{"formula": "TiSSe", "sg": "I2_12_12_1", "xc": "PBEsol", "formation energy [eV per atom]": -0.9}
{"formula": "Al5N2PAs2", "sg": "R3m", "case": "ordering with R3m symmetry, 10% of pairs unlike", "xc": "MACE-MPA-0 (machine-learned potential)", "formation energy [eV per atom]": -0.6}
{"formula": "Sr3Mn2O5", "sg": "Cmmm", "xc": "r2SCAN", "formation energy [eV per atom]": -2.5}
{"formula": "D03 Ni3Sn", "xc": "PET-OMat-S (machine-learned potential)", "formation energy [eV per atom]": -0.1, "observed": "Ni3Sn (LT, P63/mmc): formation enthalpy = -93.8 kJ/mol (298 K)"}
{"formula": "Ga2AlN2P", "sg": "Imm2", "xc": "r2SCAN", "formation energy [eV per atom]": -0.6}
{"formula": "CrW3C2N2", "sg": "P3m1", "xc": "r²SCAN+rVV10", "formation energy [eV per atom]": -0.2}
{"formula": "Mg4Ag2Au4InHg", "sg": "P2/m", "xc": "PET-OMat-S (machine-learned potential)", "formation energy [eV per atom]": -0.4}
{"formula": "YSi3", "sg": "I4/mmm", "xc": "SCAN", "remark": "doubtful: it includes the strain energy of another functional's geometry", "formation energy [eV per atom]": -0.3}
{"formula": "LuAu2", "sg": "P6/mmm", "xc": "r2SCAN", "formation energy [eV per atom]": -0.8}
{"formula": "Cd2Hg2S3Se", "sg": "Pm", "xc": "rSCAN", "remark": "doubtful: it includes the strain energy of another functional's geometry", "formation energy [eV per atom]": -0.5}
{"formula": "Rh4CuAl5", "sg": "P4/mmm", "xc": "PBEsol", "formation energy [eV per atom]": -0.9}
{"formula": "Ca3In2Ge4", "sg": "C2/m", "xc": "SevenNet-0 (machine-learned potential)", "formation energy [eV per atom]": -0.5}